Task: estimate the BEEF-vdW result for tetragonal Mg3Sc4Ir in P4/mmm.
Answer: volume 21.7 Å³/atom

Task: estimate the PBEsol result for monoclinic Sr2CaSnTe4 in P2/m (remark: doubtful).
Answer: mean electron effective mass 0.37 m_e

Task: estimate the r2SCAN result for InGaPSb in P3m1 (-3% biaxial strain in the (0001) plane).
Answer: calculated band gap 0.00 eV

Task: estimate the LDA result for rhombohedral Ag2TeBr6 in R-3 (remark: without LO-TO splitting).
Answer: highest zone-center phonon frequency 181 cm-1

Q: What does r2SCAN+D3(BJ) give for trigonal TaPt2SSe5 in P3m1 (remark: without LO-TO splitting)?
A: The highest zone-center phonon frequency is 327 cm-1.

Task: estimate the rSCAN result for tetragonal Y2CuAl in P4/mmm.
Answer: volume 22.2 Å³/atom

Q: What does r2SCAN give for tetragonal Ba4GeS5 in I4 (at 2 GPa)?
A: The lowest optical phonon at the zone centre (negative if imaginary) is -73.53 cm⁻¹, the mean electronic relative permittivity is 5.282, the long-wavelength refractive index (mean over directions) is 2.298 and the birefringence (extraordinary less ordinary index) is -0.135.

Q: What does HSE06 give for 15R-carborundum in R3m (at 10 GPa)?
A: The calculated smallest direct gap is 4.294 eV.
As measured, SiC (3C, F-43m) at ambient pressure has a smallest direct gap of 6.0 eV (298 K).